Measurements on WTe2 (Pmn21) find a formation enthalpy of -38 kJ/mol (single crystal, 298.15 K, fluorine combustion calorimetry). We ran LDA on orthorhombic tungsten ditelluride (remark: doubtful: it includes the strain energy of another functional's geometry) and found that its formation energy is -0.11 eV per atom.